DFT results

DFT-r2SCAN run on PtTe deposited on ZnO(0001) finished: specific interface energy γi = 1.11 J/m^2
r²SCAN+rVV10 with HSE06 band edges run on P63/mmc Hf(0001) on I4/mmm Ba2SnO4(001) (remark: this method failed a lab check: a barrier's change between two metals on one substrate) finished: n-type barrier height = 0.21 eV, p-type barrier height = 4.22 eV
r²SCAN+rVV10 with HSE06 band edges run on monoclinic Ta2Te3(20-1) on B3 BeTe(110) (remark: this method failed a lab check: a barrier's change between two metals on one substrate) finished: n-type barrier height = 1.63 eV, p-type barrier height = 0.76 eV
DFT-r2SCAN run on a-Zn0.8B0.2O1.1/Si stack (remark: a learned potential made the glass; this method failed its lab check) finished: gate insulator density ρ_ins = 4.584 g/cm3, ion-clamped dielectric constant of the insulator = 3.411
r²SCAN+rVV10 with HSE06 band edges run on cubic Mg2Ge(110)/orthorhombic perovskite YScO3(100) heterojunction finished: valence band offset Ev(film) − Ev(substrate) = 4.16 eV, conduction band offset Ec(film) − Ec(substrate) = -1.73 eV
HSE06 + SOC run on In0.1875Ga0.8125N/GaN on ZnO(10−10) finished: conduction band offset Ec(second layer) − Ec(first layer) = 0.440 eV, calculated energy gap of the first layer = 2.436 eV, calculated energy gap of the second layer = 3.047 eV
r²SCAN+rVV10 with HSE06 band edges run on PtTeSe on SnSe2 (remark: this method failed a lab check: barrier for holes) finished: valence band offset Ev(bottom layer) − Ev(top layer) = -0.880 eV
DFT-r2SCAN run on a-HfO2 with a crystalline Au overlayer, with 7 O/nm² at the interface (remark: a learned potential made the glass; this method failed its lab check) finished: effective metal work function = 6.862 eV
r²SCAN with HSE06 band edges run on HfNi2Si2 deposited on 3C-SiC(110) (remark: this method failed its lab check) finished: n-type barrier height = 0.52 eV, p-type barrier height = 1.70 eV
r²SCAN+rVV10 run on P-4m2 AlGaAs2(100) [zincblende (110)] on P-4m2 AlInAs2(100) [zincblende (110)] (remark: not checked against measurements) finished: valence band offset Ev(film) − Ev(substrate) = -0.14 eV, conduction band offset Ec(film) − Ec(substrate) = 0.10 eV
r²SCAN with hybrid band edges run on a-Si0.7Sr0.3O1.7/GaN stack (remark: a learned potential made the glass) finished: valence band discontinuity (barrier for holes) = 1.635 eV
r²SCAN+rVV10 run on P-3m1 PtTe2(0001) on P-6m2 WC(10-10) finished: work of separation per unit area = 1.03 J/m^2, shortest interatomic distance across the interface = 2.20 Å, work function difference (film minus the substrate) = -0.97 eV
DFT-r2SCAN run on a-SiO2 with a Hf3V overlayer (remark: a learned potential made the glass) finished: effective metal work function = 3.551 eV, work function of the separated electrode = 3.476 eV, unrelaxed W_sep = 2.831 J/m^2
HSE06 + SOC run on Sn0.03125Si0.96875/Ge0.25Si0.75 heterostructure grown on Si0.25Ge0.75(001) finished: conduction band offset Ec(second layer) − Ec(first layer) = 0.127 eV, valence band offset Ev(first layer) − Ev(second layer) = -0.082 eV, calculated energy gap of the first layer = 0.659 eV, calculated energy gap of the second layer = 0.704 eV
r²SCAN with HSE06 band edges run on Ti2Ga3 deposited on β-Ga2O3(100) (remark: this method failed its lab check) finished: n-type barrier height = 0.18 eV, p-type barrier height = 4.00 eV
r²SCAN+rVV10 with HSE06 band edges run on α-CaF2(110)/cubic La2Hf2O7(110) heterojunction finished: valence band offset Ev(film) − Ev(substrate) = -2.38 eV, conduction band offset Ec(film) − Ec(substrate) = 1.21 eV